Calculated properties

Q: What does transition-state theory on optB88-vdW//r2SCAN+rVV10 give for octylphosphonic acid adsorbed on amorphous SiO2 with 4.1×10¹⁴ OH/cm² (surface cell area 2.90 nm², p = 10 Pa) (remark: not checked against measurements; one patch of a glass that a learned potential made; the slab has a lower form)?
A: The log10 of the fractional coverage of physisorbed or chemisorbed intact molecules in equilibrium with the gas at 250 °C, not counting reactions is 0.0.